Task: estimate the r2SCAN meta-GGA result for Sn diffusion along the Σ7 (21-30)[0001] symmetric tilt grain boundary in hcp Ru (remark: this method missed its lab check).
Answer: ΔE_seg (reference: most stable solute site in bulk Ru, negative = segregation favored) -1.56 eV

Task: estimate the transition-state theory on PBEsol with r2SCAN+rVV10's prefactor result for a single Zn adatom on bare wurtzite ZnO(10-10) (remark: the same calculation in r2SCAN+rVV10 missed its lab check on barriers).
Answer: hop frequency per pathway in the easiest direction at 25 °C 2.4e+07 s⁻¹, hop frequency per pathway in the easiest direction at 100 °C 2.6e+08 s⁻¹, hop frequency per pathway in the easiest direction at 250 °C 3.8e+09 s⁻¹ and hop frequency per pathway in the easiest direction at 400 °C 1.7e+10 s⁻¹

Task: estimate the TASK on r2SCAN+rVV10 geometries result for the TiN/o-Hf₀.₅Zr₀.₅O₂/TiN stack in short circuit ((001)-oriented Pca2_1 film, N-terminated (111) electrodes) (8 cation planes thick, ordered alloy, rock-salt TiN strained to fit the film, abrupt single-domain model, polarization counted from cubic fluorite, with 1/2 O removed for each outermost cation at its top interface, at the bottom electrode) (remark: the same calculation in r2SCAN+rVV10 missed its lab check; an electrode reconstructed; includes any change in the interface's bonding).
Answer: electron barrier change ΔΦn upon polarization switching (away from the electrode minus toward it) -1.92 eV

Task: estimate the PBEsol ΔSCF on HSE06 geometries result for an O atom (bonded to 1 Si at 1.80 Å and 2 Hf at 2.03 to 2.12 Å; 3.4 Å from the defect's centre; at the interface) at an O vacancy (charge -2; 3.4 Å into the monoclinic HfO2 from the interface) in a stack of (001)-oriented monoclinic HfO₂ on amorphous SiO₂ (remark: atoms' shifts narrowly missed their lab check; one small model of the interface).
Answer: shift in the oxygen 1s binding energy from its average in the interior of the monoclinic HfO₂ in the structure without the defect -0.63 eV, initial-state term of ΔEB(O 1s) relative to the mean EB inside defect-free monoclinic HfO₂ -0.80 eV and total minus initial-state O 1s binding-energy shift, both referenced to the average inside monoclinic HfO₂ without the defect 0.17 eV

Task: estimate the r2SCAN meta-GGA result for an O atom (bonded to 2 In and 2 Zn; 3.62 Å from the defect) at an O vacancy with one H 4.1 Å away (charge -1; as H on metal; the missing O was bonded to 2 In and 2 Zn; the metals nearest to the vacant site are Zn at 1.6 Å, In at 1.8 Å, In at 2.5 Å, In at 3.1 Å and Zn at 3.3 Å) in amorphous In-Zn mixed oxide with a molar In-to-Zn ratio of 1:1 (remark: not checked against measurements; a learned potential made the glass; metals trap two of the electrons, and in HSE06 such forms are almost never as stable as charge +1; without the cell's charged background, about 0.2 eV higher per unit of positive charge; with the core hole its sign may differ).
Answer: O 1s binding energy shift in the initial-state approximation, relative to the O mean in the pristine film -0.10 eV and initial-state contribution to the O 1s binding energy shift, referenced to the same atom with no defect present -0.03 eV

Task: estimate the RPBE//rev-vdW-DF2 result for the reaction Al(CH3)2(Cp)* → Al(CH3)(Cp)* + CH3* on Al-terminated D023-ZrAl3(110) (remark: this method puts whole depositions too far uphill).
Answer: reaction energy E_rxn, non-interacting separate adsorbates -0.28 eV

Task: estimate the RPBE at r2SCAN's lattice result for the B_Al-Ge_Al associate in wurtzite AlN [P6₃mc] (charge +1, Cs symmetry, local vibrational mode: the 2nd highest of 2, in a phonon gap) (remark: its lab check passed, but had no case like this).
Answer: harmonic frequency 610 1/cm

Task: estimate the rev-vdW-DF2 result for the band of the Si-O stretch of O bonded to Hf and Si (mixed with the Hf-O stretch of O bonded to Hf and Si; one mode per cell) at the reacting site before the step O-HfBr3* + NH3 → O-HfBr2(NH2)* + HBr (earlier: HfBr4 binds at O-H and loses Br as HBr) on α-cristobalite SiO₂(101) surface with 4.9 single silanol groups per nm² (1.6 nm² surface cell) (remark: such values missed their lab check in r2SCAN+rVV10).
Answer: harmonic vibrational frequency 993 1/cm

Task: estimate the r2SCAN on r2SCAN+rVV10 geometries result for an S atom (bonded to 2 H, and to Ga of the surface) of intact adsorbed H2S on pristine In₀.₅Ga₀.₅As (110) facet (surface concentration Γ = 0.69 nm⁻²) (remark: the alloy is an ordered stand-in).
Answer: ground-state q_Bader(S) -0.13 e, final-state partial charge on S from Bader analysis, including the charge of the core hole -0.18 e and screening electrons gained by the adsorbate with the core hole (Bader count, which overstates charge transfer) 0.50

Q: What does HSE06 on r2SCAN+rVV10 geometries give for non-polar orthorhombic (Pbcn) HfO2 with Y on 6.25% of the cation sites and compensating vacancies on 1.56% of the O sites, with the dopants filling adjacent cation planes in turn, normal to the polar phase's c axis (Hf₃₀Y₂O₆₃ cell at its equilibrium lattice parameters) (remark: not checked against measurements)?
A: The relative energy (polar Pca2_1 phase = 0) is 20.6 meV per formula unit.

Task: estimate the harmonic transition-state theory on rev-vdW-DF2 result for the reaction CoCp(CO)2* → CoCp(CO)* + CO* on Si-terminated CoSi2(111) precovered with 2.0 (Cp) per nm² (supercell area of 1.49 nm²) (remark: this method missed its lab check on clean surfaces' barriers; the layer rearranges into a higher form than its reference, and a lower one may exist; the search may have missed a lower arrangement of the layer; may be too fast, as any rise to the separated fragments isn't counted).
Answer: 200 °C forward rate constant, log10(k/s⁻¹) 5.6, 300 °C forward rate constant, log10(k/s⁻¹) 7.0, 400 °C forward rate constant, log10(k/s⁻¹) 7.9 and log10(sr) at 300 °C, with sr the reactive sticking coefficient without blocking by the layer -1.5

Task: estimate the r2SCAN+rVV10//rev-vdW-DF2 result for the reaction Ti(NH2)CpCl3* → Ti(HCl)Cp(NH)Cl2* on N/Ti-terminated TiN(100) (remark: this method puts whole depositions too far uphill; a bond is so stretched that an adsorbate may be little more than its pieces).
Answer: reaction energy E_rxn, non-interacting separate adsorbates 2.04 eV

Task: estimate the r2SCAN+rVV10 result for a free-standing (112) film of 8 cation layers cut from tetragonal (P42/nmc) HfO2 (indexed on a 3.6 × 3.6 × 5.2 Å cell, with 1 × (3 O replaced by 2 N) on each face per 36 Å² cell) (remark: not checked against measurements; it may have no barrier to the lower form; only metastable; the k-mesh can miss a band edge).
Answer: electron affinity from the bulk CBM, averaged over both surfaces 1.15 eV

Task: estimate the HSE06 hybrid DFT result for N on P's site next to Si on Ga's site in zinc-blende GaP [F-43m] (charge 0, spin 1/2, about Cs symmetry, nucleus: P with 4 Ga at 2.36 to 2.38 Å, 6.13 Å from the atom with the most spin, mean of 2 alike) (remark: probably depends on the cell's size).
Answer: Voronoi atomic spin population ρ 0.013 electrons, s-orbital spin population in the atom's PAW sphere 0.004 electrons, spin-up minus spin-down p occupation in the atom's PAW sphere 0.004 electrons and d contribution to the site's PAW-sphere spin magnetisation 0.001 electrons

Q: What does RPBE on r2SCAN geometries give for Na_Mo in molybdenum carbide Mo₂C [Pbcn] (remark: not checked against measurements)?
A: The solution energy of Na relative to bulk Na and bulk Mo is 2.68 eV.

Task: estimate the DD-PBE0 on HSE06 geometries result for the F_O-P_Si associate in sinoite (Si₂N₂O) (charge -1, spin 1/2, about C1 symmetry, nucleus: P with 3 N at 1.74 to 2.13 Å and 1 Si at 2.49 Å, part of the defect and with the most spin) (remark: this charge is never the stable one).
Answer: Voronoi atomic spin population ρ 0.443 electrons